{"compound": "NdCuSi", "space_group": "I41md", "system": "(112) surface", "method": "PET-MAD", "adsorption energy of whole N2 by a learned potential, which relaxed the structures [eV]": -0.71}
{"compound": "GaV3N", "space_group": "Cmcm, #63", "system": "(130) surface plane", "method": "PET-MAD", "adsorption energy of whole N2 by a learned potential, which relaxed the structures [eV]": -0.75}
{"compound": "YMn2Si2", "space_group": "I4/mmm", "system": "(001) surface", "method": "PET-MAD", "adsorption energy of whole N2 by a learned potential, which relaxed the structures [eV]": -0.86}
{"compound": "Os2CaB2", "space_group": "Fddd, #70", "system": "(111) surface plane", "method": "PET-MAD", "adsorption energy of whole N2 by a learned potential, which relaxed the structures [eV]": -1.66}
{"compound": "Ir3LaB2", "space_group": "P6/mmm, #191", "system": "(10-11) surface plane", "method": "PET-MAD", "adsorption energy of whole N2 by a learned potential, which relaxed the structures [eV]": -1.01, "energy of N2's fragments side by side by a learned potential, which relaxed the structures [eV]": -1.72}
{"compound": "CuNi4Sc", "space_group": "P-6m2, #187", "system": "(10-10) surface plane", "method": "PET-MAD", "adsorption energy of whole N2 by a learned potential, which relaxed the structures [eV]": -1.55}
{"compound": "V3SiN", "space_group": "Cmcm, #63", "system": "(130) surface plane", "method": "PET-MAD", "adsorption energy of whole N2 by a learned potential, which relaxed the structures [eV]": -0.85}
{"compound": "ZrRhGa", "space_group": "Pnma", "system": "(210) surface", "method": "PET-MAD", "adsorption energy of whole N2 by a learned potential, which relaxed the structures [eV]": -0.89}